Calculated properties

Q: What does HSE06 on r2SCAN geometries give for an O atom (bonded to 4 In; 3.05 Å from the defect) at interstitial H (charge +1; as a hydroxyl; nearest metals In at 2.7 Å, Zn at 2.7 Å, In at 2.8 Å, In at 2.9 Å and In at 3.2 Å) in amorphous In-Zn oxide (In:Zn = 5:1) (remark: such values missed their lab check; a learned potential made the glass; includes a lasting rearrangement of the glass)?
A: The C_Q(¹⁷O) is 3.09 MHz.

Task: estimate the PBEsol ΔSCF on r2SCAN geometries result for the (Ta_Hf + H_i) complex in HfZrO4 (HZO) (Pc) (polar orthorhombic phase, Hf and Zr in alternate (001) planes, charge -2, atom: Hf with 7 O at 2.07 to 2.33 Å and 1 H at 2.11 Å, 2.1 Å from the defect) (remark: such values missed their lab check, which had only other elements; the frozen core may make Hf's shifts 10 to 20% too large).
Answer: Hf 4f core-level shift relative to the perfect crystal -0.68 eV

Q: What does PBE0-D4//rev-vdW-DF2 give for solid Re(C10H15)(CO)3 (C10H15 has SMILES CC1=C(C)CC(C)=C(C)[CH-]1) (molecular crystal, space group P21/c, Z = 4 in the primitive cell, hypothetical structure based on the Mn analogue) (remark: the same calculation in rev-vdW-DF2 missed its lab check on differences between like compounds)?
A: The static-lattice sublimation energy is 87.9 kJ/mol, the heat of sublimation at 298 K is 83.1 kJ/mol and the van der Waals (D4) contribution to the static-lattice sublimation energy is 91.5 kJ/mol.

Task: estimate the TASK result for a Si vacancy near the interface of SiO2 on Si0.75Ge0.25(001) strained to Si (3.5 Å into the Si0.75Ge0.25 from interface 1) (remark: one site in one model; a nearby site is lower; a lower state of another sort isn't counted; includes a wider rearrangement of the stack; the same calculation in HSE06 missed its lab check).
Answer: (0/-1) charge transition level above the VBM of Si0.75Ge0.25 0.31 eV and (-1/-2) charge transition level above the VBM of Si0.75Ge0.25 0.38 eV

Task: estimate the r2SCAN + T-matrix and Boltzmann transport result for Fe_Ga in monoclinic gallium oxide (octahedrally coordinated Ga site, +1 charge state, spin with 2 unpaired electrons, without carrier scattering, 1e20 cm⁻³ defects, averaged over crystal directions) (remark: this method missed its lab check on dopants that give free carriers; the defect's scattering is probably a little low; leaves out scattering by the defect's spin or reorientation; the change in the bonds probably reaches beyond the atoms calculated).
Answer: phonon thermal conductivity at 300 K with mean free paths limited to 20 nm by boundary scattering 5.82 W/mK, phonon thermal conductivity at 300 K with mean free paths limited to 100 nm by boundary scattering 9.56 W/mK and phonon thermal conductivity at 300 K with mean free paths limited to 1000 nm by boundary scattering 14.6 W/mK

Q: What does optB88-vdW//rev-vdW-DF2 give for TiCp2(NH) adsorbed on N/Ti-terminated TiN(100) (remark: the same calculation in rev-vdW-DF2 missed its lab check)?
A: The formation energy w.r.t. Ti(s) + CH4(g) + NH3(g) + H2(g) is 7.77 eV.

Task: estimate the transition-state theory on PBEsol result for a single Zr adatom at a B step (with a triangular microfacet) of Ti(0001) (remark: the same calculation in r2SCAN+rVV10 missed its lab check on barriers).
Answer: downhill hop rate across the step edge, per path, 25 °C 1.1e-13 s⁻¹, downhill hop rate across the step edge, per path, 100 °C 1.3e-08 s⁻¹, downhill hop rate across the step edge, per path, 250 °C 0.0074 s⁻¹ and downhill hop rate across the step edge, per path, 400 °C 12 s⁻¹

Q: What does rev-vdW-DF2 give for the band of the rock of CH3 bonded to C (mixed with the rock of CH3 bonded to N; the highest in wavenumber of 3 such; 2 modes per cell) at the reacting site after the step O-H* + Hf(NEtMe)4 → O-Hf(NEtMe)3* + HNEtMe on Si(100)-(2×1) surface made up of H–Si–Si–OH dimers with all OH groups on one side of the row (1.2 nm² surface cell) (remark: the product may have lower forms)?
A: The intensity-weighted average harmonic wavenumber is 1068 cm⁻¹.

Task: estimate the LAK ΔSCF on r2SCAN geometries result for a Ga atom (with a share of the trapped electrons; neighbours O at 1.93, 1.96 and 2.03 Å; nearest metal Zn at 2.43 Å; 2.77 Å from the defect) at interstitial H (charge -1; as a hydroxyl; nearest metals Zn at 2.4 Å, Zn at 2.6 Å, Zn at 2.7 Å, Zn at 2.7 Å and Zn at 2.7 Å) in amorphous oxide of Ga and Zn in the atomic ratio 1:5 (remark: not checked against measurements; a learned potential made the glass; metals trap two of the electrons, and in HSE06 such forms are almost never as stable as charge +1; includes a lasting rearrangement of the glass; without the cell's charged background, about 0.2 eV higher per unit of positive charge).
Answer: Ga 2p core-level binding energy shift relative to the Ga average in the defect-free film -0.30 eV

Q: What does binary-encounter-Bethe (BEB) theory on G0W0 levels//ωB97X-D3(BJ) give for gaseous ZrCp2Cl2 (name: dichlorobis(cyclopentadienyl)zirconium) (remark: not checked against measurements)?
A: The k_iz (Maxwellian, T_e = 2 eV) is 1.2e-15 m³/s, the k_iz (Maxwellian, T_e = 3 eV) is 9.1e-15 m³/s, the k_iz (Maxwellian, T_e = 5 eV) is 5.5e-14 m³/s and the k_iz (Maxwellian, T_e = 10 eV) is 2.6e-13 m³/s.

Q: What does optB88-vdW//rev-vdW-DF2 give for the reaction SiBrI3* → SiBrI2* + I* on Si/Ti-terminated C54-TiSi2(131) (axes a < b < c) (remark: the same calculation in rev-vdW-DF2 missed its lab check; it probably has a faster way to split; an earlier saddle may be higher; a reactant or product has no intact minimum; further bonds break past the saddle)?
A: The saddle-point energy with respect to the gaseous reactant is -3.15 eV.

Task: estimate the rev-vdW-DF2 with HSE06 band edges result for Rh_Bi in BiSbTe3 (P2/m) (ordered compound, μ_i set to the pure elements) (remark: an unsure finite-size correction; not checked against measurements).
Answer: ΔH_f (E_F = E_VBM + E_g/2) 0.33 eV and energetically most favorable charge state, Fermi level halfway between VBM and CBM 0.00 e

Q: What does DD-r2SCAN give for Ru_Zn in B4 zinc oxide (spin magnetic moments of 5 and 4 μB in charge states +1 and 0, respectively)?
A: The (+1/0) donor level above the valence band is 2.68 eV and the donor ionization energy (+1/0) is 0.67 eV.

Task: estimate the r2SCAN+rVV10 result for a surface O atom (bonded to H and 2 Zr; donating an H bond to O; 0.2 Å below the adsorbate-free surface's top heavy atom) beside the adsorbed product of the step O-HfCl3* + H2O → O-HfCl2(OH)* + HCl (earlier: HfCl4 binds at O-H and loses Cl as HCl) on monoclinic ZrO2(001) hydroxylated to 7.5 bridged OH groups/nm² (at a coverage of 0.93/nm²) (remark: the product may have lower forms).
Answer: length of the O–H bond 0.99 angstrom, shortest O-Zr bond distance 2.13 angstrom, longest O-Zr bond distance 2.19 angstrom and H···O hydrogen-bond length (as donor) 1.78 angstrom

Task: estimate the HSE06 ΔSCF on r2SCAN+rVV10 geometries result for a C atom (bonded to F and 2 C, and to N of the surface) of intact adsorbed hexafluorobutadiene on adsorbate-free β-Si3N4(0001) (at a coverage of 0.67/nm²) (remark: not checked against measurements; the surface is metastable, as it has a lower form; at best metastable, as a reacted form is lower).
Answer: ΔE_B(C 1s) relative to C(2 C, F) in gaseous C4F6 0.75 eV

Task: estimate the DD-RSH-CAM result for Pd_C in Si2CN4 (silicon carbodiimide nitride) (Aea2).
Answer: no-phonon line energy for hole trapping by the defect in charge state -1 3.98 eV, structural relaxation energy after a defect of charge -1 captures a hole 1.60 eV, peak photon energy emitted if hole capture by the -1 charge state is radiative 2.38 eV and full width at half maximum of the emission band at 300 K for hole capture at charge -1 0.79 eV

Task: estimate the B3LYP-D4/C-PCM result for aqueous GeH-Ge at a corner of a ten-atom cage cut from germanium and capped with H, as on a (111) face (before reaction begins at the bond denoted by the dash).
Answer: interatomic distance r(Ge-Ge) for the bond to the departing group 2.441 angstrom

Q: What does r2SCAN+rVV10 give for Ge(100)-(2×1) with one Cl on each dimer atom and adsorbed NO (coverage 0.78 per nm², reacted: its N on 2 Ge, inserted into a surface bond, and in the surface 1 Ge-Ge bond opened) (remark: not checked against measurements; other products may be lower)?
A: The reaction energy for chemisorption from the gas, with reaction at the surface (negative = exothermic) is -0.60 eV.

Task: estimate the r2SCAN ΔSCF result for an O atom (bonded to 1 Al at 2.06 Å and 3 Hf at 2.08 to 2.23 Å; bonded to the added Al; 4.4 Å into the monoclinic HfO2(010) from the electrode's outer plane) at Al on Hf's site (3.3 Å into the monoclinic HfO2(010) from the electrode's outer plane) in a stack of monoclinic HfO2(010) sandwiched between Mo(110) electrodes with 5.6 additional O atoms/nm² (remark: atoms' shifts narrowly missed their lab check; one small model of the interface; atoms move off their sites; the shift's zero is unsure by a few tenths of an eV).
Answer: O 1s binding energy minus its mean over atoms 3 to 5.5 Å from the metal in monoclinic HfO2(010) without the defect 0.10 eV

Q: What does DFT-HSE06 give for the (N_O + N_O) complex in alpha-quartz germanium dioxide (most stable configuration of each charge state) (remark: the supercell may bias an open shell's anisotropy; not checked against measurements)?
A: The min eig(P_ij), elastic dipole tensor, q = +1, E_F − E_VBM = 0 (positive for expansion) is -14.2 eV, the intermediate principal value of the elastic dipole tensor (positive = expansive) for charge state +1, Fermi level at the VBM is -4.4 eV and the maximum principal elastic dipole, charge +1, E_F − E_VBM = 0 (positive for expansion) is 2.9 eV.

Task: estimate the LAK on r2SCAN geometries result for an O atom (bonded to 2 In, 1 Ga and 1 Zn; to 3 In and 1 Ga without the defect; 2.61 Å from the defect) at an O vacancy with one H 6.8 Å away (charge +1; as H on metal; the missing O was bonded to 2 In, 1 Ga and 1 Zn; the metals nearest to the vacant site are Zn at 1.9 Å, In at 1.9 Å, Ga at 2.3 Å, In at 2.5 Å and In at 3.4 Å) in a-In–Ga–Zn–O with cation ratio In:Ga:Zn = 3:2:1 (remark: such values missed their lab check; a learned potential made the glass; includes a lasting rearrangement of the glass; the sign means little, as η is near 1).
Answer: C_Q(¹⁷O) 3.07 MHz

Task: estimate the DFT-HSE06 result for the (B_N + O_N) complex in hexagonal boron nitride (at the measured lattice, charge 0, spin 1/2, about C1 symmetry, nucleus: B with 1 N at 1.42 Å, 1 O at 1.53 Å and 1 B at 1.55 Å, 1.55 Å from the atom with the most spin) (remark: in a test radical the isotropic part was over 25% off the all-electron value).
Answer: principal ¹¹B hyperfine coupling constant of smallest magnitude 10.1 MHz, middle ¹¹B hyperfine tensor eigenvalue (ordered by magnitude) -18.6 MHz, ¹¹B principal hyperfine component A_zz (largest in magnitude) -20.8 MHz and core spin-polarisation contribution to the ¹¹B Fermi contact term -12.0 MHz

Q: What does DFT-r2SCAN give for a Ga atom (neighbours O at 1.84, 1.86, 2.08 and 2.18 Å; H at 1.54 Å; nearest metal Ga at 3.08 Å; 1.54 Å from the defect) at an O vacancy with two H 3.5 and 4.1 Å away (charge 0; as two H on metals; the missing O was bonded to 1 In and 2 Ga; the metals nearest to the vacant site are Ga at 2.0 Å, In at 2.0 Å, Ga at 2.3 Å, In at 3.0 Å and In at 3.5 Å) in amorphous In-Ga oxide (In:Ga = 1:2) (remark: not checked against measurements; a learned potential made the glass; with the core hole its sign may differ)?
A: The initial-state Ga 1s core-level shift (CLS) from the mean Ga binding energy in the defect-free film is 0.02 eV and the Ga 1s binding energy shift in the initial-state approximation, relative to the same atom without the defect is -0.16 eV.

Q: What does HSE06 (relaxed in HSE06) + transition-state theory with r2SCAN prefactors give for interstitial H in amorphous In-Ga oxide (In:Ga = 3:1) (remark: a learned potential made the glass; the activation energy is too high, to judge by measurements)?
A: The σ_Ea of the defect diffusion coefficient over samples, charge +1, 100 to 400 °C is 0.19 eV.

Task: estimate the PBEsol on HSE06 geometries result for the (Al_Hf + Sc_Hf) complex in monoclinic hafnium oxide (charge -1, spin 1/2, about C1 symmetry, nucleus: Sc with 7 O at 2.04 to 2.76 Å, part of the defect, 2.76 Å from the atom with the most spin) (remark: transition-metal guests' couplings missed their lab check; this charge is never the stable one).
Answer: ⁴⁵Sc isotropic hfc constant 3.42 MHz and b(⁴⁵Sc) (where A_∥ = a + 2b) 2.18 MHz

Task: estimate the harmonic transition-state theory on r2SCAN+rVV10//rev-vdW-DF2 result for the reaction Al(N(CH3)2)Cl* → Al(N(CH3)2)* + Cl* on Al/Cu-terminated η2-CuAl(001) (axes b < c < a) (remark: the same calculation in rev-vdW-DF2 missed its lab check on barriers).
Answer: decadic logarithm of the forward rate coefficient in s⁻¹ at 200 °C 3.9, decadic logarithm of the forward rate coefficient in s⁻¹ at 300 °C 5.4, decadic logarithm of the forward rate coefficient in s⁻¹ at 400 °C 6.4 and log10 of the reverse rate constant in s⁻¹ at 300 °C, per site at unit coverages 7.5

Task: estimate the r2SCAN+rVV10 result for In on free-standing pristine 1L h-BN under +6% biaxial strain (tensile) (at the relaxed adatom position) (remark: this method missed its lab check).
Answer: out-of-plane distance from the centre plane of the sheet 2.78 angstrom

Task: estimate the DFT-r2SCAN result for an O atom (bonded to 2 Ga and 1 Zn; to 2 Ga without the defect; 3.38 Å from the defect) at an O vacancy (charge +2; the missing O was bonded to 2 Ga and 1 Zn; nearest metals Ga at 2.0 Å, Ga at 2.4 Å, Zn at 2.9 Å, Ga at 3.0 Å and Zn at 3.7 Å) in amorphous Ga-Zn oxide (Ga:Zn = 2:1) (remark: not checked against measurements; a learned potential made the glass; includes a lasting rearrangement of the glass; without the cell's charged background, about 0.2 eV higher per unit of positive charge; with the core hole its sign may differ).
Answer: initial-state O 1s core-level shift (CLS) from the mean O binding energy in the defect-free film 0.20 eV and O 1s binding energy shift in the initial-state approximation, relative to the same atom without the defect 0.86 eV

Q: What does B3LYP-D4/C-PCM give for the third transition state in the aqueous cleavage of the Si-N bond of Si(NH2)2(OH)-NH2 (a cluster model of silicon nitride) by two HF (3 further explicit waters, etchant at 1 mol/L, its parts already together, associative path; at this point: Si-N breaks)?
A: The distance between the central Si and the leaving N is 2.935 angstrom and the absolute value of the imaginary frequency is 124 cm⁻¹.

Q: What does r2SCAN+rVV10 give for an O atom (bonded to 3 Ga of the surface) of reacted W(CO)6 (split into C6O5W (on Ga and N) and O (on Ga)) on bare, unpassivated (10-10) GaN (at a coverage of 1.01/nm²) (remark: other products may be lower)?
A: The length of the shortest bond from oxygen to surface gallium is 1.88 angstrom, the longest O–Ga(surf) bond length is 1.91 angstrom and the perpendicular height above the outermost heavy atom of the adsorbate-free substrate is -0.2 angstrom.

Q: What does r2SCAN+rVV10//rev-vdW-DF2 give for the H-transfer step from adsorbed CH3CH to the Rh(100) surface, CH3CH* → CH3C* + H* (remark: the same calculation in rev-vdW-DF2 missed its lab check)?
A: The intrinsic activation energy of the surface step, from the adsorbed reactant is 0.03 eV.

Q: What does r2SCAN+rVV10 give for HfO2 (polar orthorhombic Pca2₁) doped with Ho on 6.25% of the cation sublattice and charge-balanced by vacancies on 1.56% of O sites (stress-free, single Hf30Ho2O63 special quasirandom structure, collective polarization reversal through the nonpolar tetragonal intermediate) (remark: not checked against measurements; the tetragonal structure is distorted)?
A: The ferroelectric switching barrier is 67.1 meV per formula unit, the reaction energy of polarization switching, E_final − E_initial, without dopant rearrangement is 17.6 meV per formula unit and the ferroelectric polarization P_s along c, half of the total reversal 2P_s is 49.2 μC cm⁻².